Calculated properties

formula, space group, system, method, remark, result
NiAs-type NiBi, "P6_3/mmc, No. 194", r2SCAN-relaxed structure, r2SCAN + Boltzmann transport with a constant mean free path, this method missed its lab check, ordinary weak-field Hall coefficient at 295 K (negative if electron-like) (field along a) -0.589 ×10⁻¹⁰ m³/C; ordinary weak-field Hall coefficient at 295 K (negative if electron-like) (field along c) -1.35 ×10⁻¹⁰ m³/C; ordinary weak-field Hall coefficient at 295 K (negative if electron-like) (averaged over directions) -0.842 ×10⁻¹⁰ m³/C
gas-phase dissociative electron attachment e⁻ + MoCl(NMe2) → MoCl⁻ + NMe2, -, -, PBE0-D3(BJ)//ωB97X-D3(BJ), not checked against measurements; a ground state's spin is unsure, thermochemical threshold energy at 0 K 1.78 eV